Calculated properties

compound & space group & functional & result \\
\hline
CaMgCo2Ge2 & No. 164 & r2SCAN meta-GGA & quadrupole coupling size (Mg) 7.97 MHz; highest NQR line (Mg) 2.37 MHz; field gradient Vzz (Co) 3.59 ×10²¹ V/m²; field gradient's asymmetry (Co) 0.43; quadrupole coupling size (Co) 36.5 MHz; highest NQR line (Co) 7.67 MHz \\
Ga2GeCl8 & No. 12 & r2SCAN+rVV10 & quadrupole coupling size (Ge) 9.90 MHz; highest NQR line (Ge) 1.65 MHz \\
KNa2AuS2 & No. 58 & r2SCAN+rVV10 & quadrupole coupling size (Na) 1.73 MHz; highest NQR line (Na) 0.907 MHz; field gradient Vzz (S) 9.78 ×10²¹ V/m²; field gradient's asymmetry (S) 0.11; quadrupole coupling size (S) 16.4 MHz; highest NQR line (S) 8.23 MHz \\
LaCo2Ga2B & No. 123 & r2SCAN meta-GGA & quadrupole coupling size (Co) 28.0 MHz; highest NQR line (Co) 5.36 MHz; field gradient Vzz (Ga) 1.82 ×10²¹ V/m²; field gradient's asymmetry (Ga) 0.00; quadrupole coupling size (Ga) 7.51 MHz; highest NQR line (Ga) 3.76 MHz \\
CuAu6Ga2 & C2/m & r2SCAN meta-GGA & quadrupole coupling size (Ga) 15.5 MHz; highest NQR line (Ga) 8.53 MHz \\
Yb2Pd2In & No. 127 & r2SCAN meta-GGA & quadrupole coupling size (In) 172 MHz; highest NQR line (In) 28.7 MHz \\
Mg6PdZn & I4/mmm & r2SCAN meta-GGA & quadrupole coupling size (Zn) 3.52 MHz; highest NQR line (Zn) 1.06 MHz \\
CaMgBi & No. 139 & r2SCAN+rVV10 & quadrupole coupling size (Mg) 3.28 MHz; highest NQR line (Mg) 0.984 MHz; field gradient Vzz (Bi) 13.5 ×10²¹ V/m²; field gradient's asymmetry (Bi) 0.00; quadrupole coupling size (Bi) 138 MHz; highest NQR line (Bi) 22.9 MHz \\
Hf3Ni2AuZn3 & No. 189 & r2SCAN meta-GGA & quadrupole coupling size (Ni) 26.6 MHz; highest NQR line (Ni) 13.3 MHz; field gradient Vzz (Zn) -3.37 ×10²¹ V/m²; field gradient's asymmetry (Zn) 0.83; quadrupole coupling size (Zn) 9.94 MHz; highest NQR line (Zn) 2.70 MHz \\
MgInAlO4 & No. 91 & r2SCAN meta-GGA & quadrupole coupling size (In) 59.6 MHz; highest NQR line (In) 9.42 MHz; field gradient Vzz (Al) -0.45 ×10²¹ V/m²; field gradient's asymmetry (Al) 0.48; quadrupole coupling size (Al) 1.58 MHz; highest NQR line (Al) 0.456 MHz \\
LiBC2O4F2 & Cmcm & r2SCAN meta-GGA & quadrupole coupling size (B) 0.475 MHz; highest NQR line (B) 0.238 MHz; field gradient Vzz (C) 3.49 ×10²¹ V/m²; field gradient's asymmetry (C) 0.67; field gradient Vzz (F) 15.7 ×10²¹ V/m²; field gradient's asymmetry (F) 0.01 \\
RaMgBiH & No. 156 & r2SCAN+rVV10 & quadrupole coupling size (H) 0.018 MHz; highest NQR line (H) 0.014 MHz \\
Zn4In2Ga5 & No. 12 & r2SCAN meta-GGA & quadrupole coupling size (In) 39.4 MHz; highest NQR line (In) 6.36 MHz \\
CsTl2BiI6 & No. 146 & r2SCAN+rVV10 & quadrupole coupling size (Bi) 14.0 MHz; highest NQR line (Bi) 2.34 MHz \\
KHg2InSe4 & No. 23 & r2SCAN+rVV10 & quadrupole coupling size (In) 9.18 MHz; highest NQR line (In) 1.46 MHz; field gradient Vzz (Se) -32.0 ×10²¹ V/m²; field gradient's asymmetry (Se) 0.69 \\
Ba2ZnSb2 & No. 72 & r2SCAN+rVV10 & quadrupole coupling size (Zn) 1.63 MHz; highest NQR line (Zn) 0.484 MHz; field gradient Vzz (Sb) -14.9 ×10²¹ V/m²; field gradient's asymmetry (Sb) 0.13; quadrupole coupling size (Sb) 195 MHz; highest NQR line (Sb) 58.4 MHz \\